First-principles data

[HSE06] MgLaNi₂Al₂ (No. 164): theoretical band gap = 0.0 eV
[r²SCAN] WMo₆ (No. 12), +1.6% biaxial strain parallel to (001), zero out-of-plane strain: theoretical band gap = 0.0 eV
[PBEsol+SOC] PdCrS4 (P2/m): theoretical band gap = 0.0 eV
[PBEsol+DMFT] MoPt₃Si₅ (No. 156): theoretical band gap = 0.0 eV
[r²SCAN+SOC] Co3Ni (R-3m): theoretical band gap = 0.0 eV
[revM06] Bi3SbS3 (P21/m), -2% biaxial strain in the (100) plane: theoretical band gap = 2.3 eV
[r²SCAN] Sc₃S (No. 63), +3% uniaxial deformation along [010], cell otherwise fixed: theoretical band gap = 0.0 eV
[rev-vdW-DF2] La2Te2S (R-3m): theoretical band gap = 0.9 eV
[HISS] SrCo₃B (No. 74) (remark: doubtful: it relaxed to a cell whose proportions differ from the given one's by over 8%): theoretical band gap = 0.0 eV
[PBEsol] Pb₃STeSe (No. 12), +1.2% isotropic strain within the (100) plane: theoretical band gap = 0.2 eV
[DD-r²SCANH] BaPb2Te3 (P-3m1), +0.5% biaxial strain in the (0001) plane: theoretical band gap = 1.8 eV
[mBJ] GaAl₃As₄ (No. 160), -3% biaxial strain parallel to (0001), zero out-of-plane strain: theoretical band gap = 1.8 eV [observed: unstrained Ga0.25Al0.75As (alloy, F-43m): band gap = 2.0 eV (300 K, indirect, Schottky barrier photoresponse)]